Simulation summary

When MgBe2N2 (space group P-3m1) is calculated with r2SCAN meta-GGA, the formation energy is -1.2 eV/atom.
We ran r2SCAN with independent particles and HSE06's gap, where absorption reaches 1 per μm on Sr3Al2O5Te (space group P213) and found that its photon energy at which absorption reaches 1 per μm is 3.49 eV.
We ran r2SCAN meta-GGA on GaSbO4 (space group Cmmm) (gap: HSE06, wavelength: 589, thickness: 500) and found that its calculated Kane energy of the transition across the least direct gap is 0.00 eV.
When NaTiF5 (space group C2/c) is calculated with r2SCAN meta-GGA, the volume is 14 Å³/atom.